spinel cadmium indate, -1.5% equibiaxial strain in (001) by DFT (PBEsol) => computed lowest direct band-gap energy E_dir 1.060 eV
Ge1 Ni2 Pd1 Si4 in Pm, No. 6 by DFT (PBE) => density of states within about 0.2 eV of the Fermi energy 0.366 states/eV per atom